Simulation summary

We ran MACE-MPA-0 (machine-learned potential) on Ru3Ir2Co2 (space group R-3m) and found that its average volume per atom is 13.4 Å³ per atom.
We ran HSEsol on Sc5Fe4Cu (space group P4/mmm) and found that its theoretical energy band gap is 0.00 eV.
When W4Te5S3 (space group Cm) is calculated with optB88-vdW (remark: doubtful: it includes the strain energy of another functional's geometry), the enthalpy of formation is -0.37 eV atom⁻¹.
We ran DFT (PBEsol) on MgScAu (space group P-62m) and found that its electronic density of states near the Fermi level (within about 0.2 eV) is 0.897 states/eV per atom.